lanthanum disilicide in #191 was studied in r2SCAN meta-GGA, where its lanthanum electric field gradient (V_zz) equals -0.59 ×10²¹ V/m², its La-site field-gradient asymmetry parameter equals 0.00, its absolute value of eQV_zz/h at the lanthanum nucleus equals 2.93 MHz, its highest ν_NQR(La) equals 0.627 MHz, its silicon electric field gradient (V_zz) equals -3.13 ×10²¹ V/m² and its Si-site field-gradient asymmetry parameter equals 0.00.
C₁₀H₈ClNO in #2 was studied in r2SCAN+rVV10, where its hole effective mass at 5° from the b axis equals 3.7 mₑ, its hole effective mass at 14 degrees from the direction perpendicular to the ab plane equals 18 mₑ and its hole effective mass m_h* at 22° from [100] equals 34 mₑ.